Calculations on trisilicon tetranitride (P63/m) (pressure: 20 GPa, input structure: P63/m) with GFN1-xTB (tight binding) yield an enthalpy relative to the I-43d structure of -2.22 meV/atom.